HSE06 hybrid DFT predicts that triclinic CuC4N10H10Cl2 (P-1) has a calculated bandgap energy of 3.3 eV. HSE06 hybrid DFT gives Sr3NiFe2O9 (P-3m1) a calculated bandgap energy of 0.0 eV. HSE06 hybrid DFT predicts that orthorhombic ruthenium zinc silicide Ru2ZnSi (Cmcm) has a calculated bandgap energy of 0.0 eV. HSE06 hybrid DFT gives monoclinic barium magnesium indium arsenide Ba2MgIn2As4 (C2/m) a calculated bandgap energy of 0.6 eV. HSE06 hybrid DFT predicts that monoclinic Mg3(TeO3)2Cl2 (C2/m) has a calculated bandgap energy of 4.8 eV. HSE06 hybrid DFT gives monoclinic cupric telluride (C2/m) a calculated bandgap energy of 0.0 eV. r2SCAN meta-GGA predicts that orthorhombic intermetallic Sr2Pd5Ga5 (Pmmm) has a calculated bandgap energy of 0.0 eV. r2SCAN meta-GGA predicts that orthorhombic intermetallic Dy3Rh3Ga8 (Immm) (remark: 4f levels left out) has a calculated bandgap energy of 0.0 eV.